First-principles data

DFT-PBEsol gives CuCoLaCa [Amm2, #38] a ΔH_f of -0.02 eV atom⁻¹. DFT-PBEsol predicts that YBaO2Cl [P4mm, #99] has a ΔH_f of -3.08 eV atom⁻¹. WC gives V4CN3 [Cmm2, #35] (remark: doubtful: it includes the strain energy of another functional's geometry) a ΔH_f of -1.25 eV atom⁻¹. hybrid DFT (HSE06) predicts that BSe [R-3m, #166] (remark: doubtful: it includes the strain energy of another functional's geometry) has a ΔH_f of -0.22 eV atom⁻¹.